| Crystal | Functional | Remark | Result |
|---|---|---|---|
| GaSb (100) (F-43m) on CdSe (100) (F-43m), fit 3 | r2SCAN+rVV10 | this method missed its lab check | conduction band offset ΔEc (positive if lower in CdSe) 0.47 eV |
| CuAlTe2 (110) (I-42d) on InAs (110) (F-43m) | r2SCAN+rVV10 with HSE06 band edges | this method missed its lab check | conduction band offset ΔEc (positive if lower in InAs) 1.75 eV |
| Si (110) (Fd-3m) on CuInS2 (110) (I-42d) | HSE06 | this method missed its lab check | conduction band offset ΔEc (positive if lower in CuInS2) 0.39 eV |
| CdSe (110) (F-43m) on InAs (110) (F-43m) | r2SCAN+rVV10 with HSE06 band edges | this method missed its lab check | conduction band offset ΔEc (positive if lower in InAs) 0.29 eV |